Calculated properties

A 2D sheet of monoclinic HfZrS4 (No. 11) (2-layer-thick film) was studied in PBE+D3(BJ), where its harmonic average of the effective mass of holes over crystal directions equals 0.263 m₀.

Within LDA, a sheet of γ-GaSe (R3m) (3 layers) is found to have a harmonic average of the effective mass of holes over crystal directions of 2.522 m₀.

Within PBE, a sheet of orthorhombic GeS (Pnma) (1 layer) is found to have a harmonic average of the effective mass of holes over crystal directions of 0.382 m₀.

trigonal Mg2CdZnO4 (No. 156) was studied in PBEsol+D3, where its harmonic average of the effective mass of holes over crystal directions equals 0.925 m₀.

rhombohedral KO3Br (No. 160) was studied in PBEsol, where its harmonic average of the effective mass of holes over crystal directions equals 1.362 m₀.

monoclinic MgZnGe2O4 (No. 6) was studied in LDA, where its harmonic average of the effective mass of holes over crystal directions equals 4.883 m₀.

Within LDA, a 2D sheet of hexagonal Ga2TeSe (No. 186) (3-layer-thick film) is found to have a harmonic average of the effective mass of holes over crystal directions of 1.648 m₀.

orthorhombic Sc2AlN3 (No. 71) was studied in LDA, where its harmonic average of the effective mass of holes over crystal directions equals 0.392 m₀.

Within PBEsol+D3, a 2D sheet of monoclinic SnSSe (No. 12) (2-layer-thick film) is found to have a harmonic average of the effective mass of holes over crystal directions of 0.525 m₀.

A sheet of W2MoS3Se3 (Cm) (1 layer) was studied in PBE+D3(BJ), where its harmonic average of the effective mass of holes over crystal directions equals 0.516 m₀.

monoclinic Sc2AlIn3N6 (No. 10) was studied in PBEsol (remark: doubtful), where its harmonic average of the effective mass of holes over crystal directions equals 0.654 m₀.

tetragonal Tl2InSbS4 (No. 121) was studied in PBE, where its harmonic average of the effective mass of holes over crystal directions equals 0.602 m₀.

Within vdW-DF-C09, monoclinic TiSnGe4O12 (No. 5) is found to have a harmonic average of the effective mass of holes over crystal directions of 2.241 m₀ and a mixing enthalpy with respect to C2/c TiGe2O6 and C2/c SnGe2O6 of 2.935 meV atom⁻¹.

A 2D sheet of β-GaS (No. 194) (1L nanosheet) was studied in vdW-DF2, where its harmonic average of the effective mass of holes over crystal directions equals 2.423 m₀.

monoclinic GaAl2In2Sb5 (No. 8) was studied in PBEsol, where its harmonic average of the effective mass of holes over crystal directions equals 0.064 m₀ and its mixing enthalpy with respect to Imm2 GaAl4Sb5 and Imm2 GaIn4Sb5 equals 2.416 meV atom⁻¹.

Within r2SCAN, a 2D sheet of 2H-WS2 (No. 194) (1L nanosheet) is found to have a harmonic average of the effective mass of holes over crystal directions of 0.411 m₀.

Within r2SCAN+rVV10, HfSn3Se2S6 (C2/m) (remark: doubtful) is found to have a harmonic average of the effective mass of holes over crystal directions of 0.548 m₀.

rhombohedral InGa2AlS6 (No. 146) was studied in r2SCAN, where its harmonic average of the effective mass of holes over crystal directions equals 0.648 m₀ and its mixing enthalpy with respect to R3 Ga3AlS6 and R3 In3AlS6 equals 9.527 meV atom⁻¹.

Within PBE, triclinic In2AlGa2As5 (No. 1) is found to have a harmonic average of the effective mass of holes over crystal directions of 0.081 m₀.

monoclinic Al2TaNbO8 (No. 8) was studied in RPBE, where its harmonic average of the effective mass of holes over crystal directions equals 2.852 m₀.

orthorhombic HfSiO4 (No. 65) was studied in SCAN, where its harmonic average of the effective mass of holes over crystal directions equals 1.725 m₀.

monoclinic Mg3ZnSSeTe2 (No. 6) was studied in PBEsol, where its harmonic average of the effective mass of holes over crystal directions equals 0.613 m₀ and its mixing enthalpy with respect to Pm Mg4SSeTe2 and Pm Zn4SSeTe2 equals 31.95 meV atom⁻¹.

rhombohedral Mg3ZnSn2Si2O12 (No. 146) was studied in PBEsol (remark: doubtful), where its harmonic average of the effective mass of holes over crystal directions equals 3.140 m₀.

Cs5KZnSe4 (Cc) was studied in PBEsol, where its harmonic average of the effective mass of holes over crystal directions equals 1.463 m₀.

triclinic TlTiAsSe5 (No. 2) was studied in PBEsol (remark: doubtful), where its harmonic average of the effective mass of holes over crystal directions equals 1.106 m₀.

hexagonal SiO2 (No. 182) was studied in AM05, where its harmonic average of the effective mass of holes over crystal directions equals 1.715 m₀.

cubic CsRb3Au4 (No. 229) was studied in r2SCAN, where its harmonic average of the effective mass of holes over crystal directions equals 0.192 m₀ and its mixing enthalpy with respect to Pm-3m CsAu and Pm-3m RbAu equals 6.195 meV atom⁻¹.

monoclinic MoSeS (No. 12) was studied in optB86b-vdW, where its harmonic average of the effective mass of holes over crystal directions equals 0.826 m₀.

Na2CO3 (C2/m) was studied in PBEsol (remark: doubtful), where its harmonic average of the effective mass of holes over crystal directions equals 2.990 m₀.

tetragonal SrCaW2O8 (No. 82) was studied in PBEsol, where its harmonic average of the effective mass of holes over crystal directions equals 2.381 m₀.

Within PBE, monoclinic Ge2Sn3SiN8 (No. 6) (remark: doubtful) is found to have a harmonic average of the effective mass of holes over crystal directions of 3.306 m₀.

rhombohedral Sc4O3S3 (No. 155) was studied in PBE, where its harmonic average of the effective mass of holes over crystal directions equals 0.661 m₀, its G_H equals 46.84 GPa, its Young's modulus (Voigt–Reuss–Hill average) equals 123.7 GPa, its C11 equals 182.7 GPa, its C12 equals 100.4 GPa and its C13 equals 76.11 GPa.